intermetallic La3CoSn [Pm-3m] ((111) in-plane biaxial strain of +0.8%) was studied in PBEsol+DMFT, where its largest local d moment surviving at long times in the paramagnet equals 0.056 μ_B, its largest instantaneous d-electron local moment equals 1.372 μ_B and its ratio of the quasiparticle effective mass to the band mass equals 1.036.
P2SSe2 [C2/m] was studied in PET-OMAD-S+D3(BJ) (machine-learned potential) (remark: doubtful: it relaxed to a cell whose proportions differ from the given one's by over 8%), where its formation energy from the elements equals -0.1 eV atom⁻¹.
Within rSCAN, Sc2SbTe [P4/mmm] is found to have a formation energy from the elements of -1.2 eV atom⁻¹.
AgInSiTe4 [I-4] was studied in PBEsol, where its formation energy from the elements equals -0.2 eV atom⁻¹.
MoW2SiC4 [P3m1] was studied in AM05, where its formation energy from the elements equals 0.4 eV atom⁻¹.
Cd2SiGeP2Bi2 [C2] was studied in LDA, where its formation energy from the elements equals 0.1 eV atom⁻¹.
Within HSE06, In6As5Sb [P-4m2] (remark: doubtful: it includes the strain energy of another functional's geometry) is found to have a formation energy from the elements of -0.3 eV atom⁻¹.
Within PBEsol, tin germanide (SnGe) [Cm] (remark: doubtful: it relaxed to a cell whose proportions differ from the given one's by over 8%) is found to have a volume per atom of 29 Å^3/atom.
Within LDA, strontium palladium hydride (SrPdH4) [Immm] is found to have a lowest optical phonon frequency at Γ (imaginary shown as negative) of 115.3 cm^-1.
GaAl3BAs5 [R3m] (-1.5% biaxial strain in the (0001) plane) was studied in HSE06, where its volume per atom equals 21 Å^3/atom.
Within PET-OMAD-S (machine-learned potential), Cu2GeS2Se [Imm2] is found to have a lowest optical phonon frequency at Γ (imaginary shown as negative) of 66.15 cm^-1.
intermetallic BaInGa3 [I-4m2] ((001) in-plane biaxial strain of +3%) was studied in MS2, where its volume per atom equals 25 Å^3/atom.
lanthanum trialuminide [Pmmn] was studied in PBEsol, where its density of states within about 0.2 eV of the Fermi energy equals 0.366 states/eV per atom and its energy relative to the P63/mmc phase equals 50.17 meV/atom.
CuSnAsTe [R3m] was studied in MS-PBEl, where its volume per atom equals 27 Å^3/atom.
TiZrNSe [R3m] was studied in rMS-RPBEl, where its density of states within about 0.2 eV of the Fermi energy equals 0.564 states/eV per atom and its average Fermi velocity equals 4.066 10⁵ m/s.
Within v2-sregTM, intermetallic Ti2NiPt [P4mm] is found to have a density of states within about 0.2 eV of the Fermi energy of 1.212 states/eV per atom and an average Fermi velocity of 2.395 10⁵ m/s.
molybdenum ((111) in-plane biaxial strain of +0.8%) was studied in PET-OMAD-S (machine-learned potential), where its energy difference ΔE with respect to the unstrained lattice equals 2.005 meV/atom and its mean in-plane stress (negative in compression) equals 2.621 GPa.
Within PET-OMat-S (machine-learned potential), AlInAu2S2Se2 [C2] is found to have a lowest optical phonon frequency at Γ (imaginary shown as negative) of 31.40 cm^-1.
tin lead titanium oxide (SnPbTi2O6) [P4mm] was studied in r2SCAN+rVV10, where its hole effective mass (harmonic mean over directions) equals 0.537 m₀.
intermetallic TiNb2Mn3 [P4/mmm] ([100] axis strained uniaxially by +1%) was studied in AM05, where its magnetic moment equals 0.1 μB/atom.
Within r2SCAN, Al2NP [P3m1] is found to have a theoretical E_gap of 0.2 eV.
YGaF6 [R-3] (on the lattice of InGaF6) was studied in PBEsol, where its lowest optical phonon frequency at Γ (imaginary shown as negative) equals 132.2 cm^-1, its orientationally averaged electronic relative permittivity εr,∞ equals 2.316, its mean long-wavelength refractive index equals 1.522 and its Δn (ne − no) equals 0.002.
Within PBEsol, Cs3KAg4O4 [P1] is found to have a lowest optical phonon frequency at Γ (imaginary shown as negative) of 24.40 cm^-1, an orientationally averaged electronic relative permittivity εr,∞ of 3.739 and a mean long-wavelength refractive index of 1.934.
Within rev-vdW-DF2, MoSTe [C2/m] (remark: doubtful: it includes the strain energy of another functional's geometry) is found to have a formation energy from the elements of -0.4 eV atom⁻¹.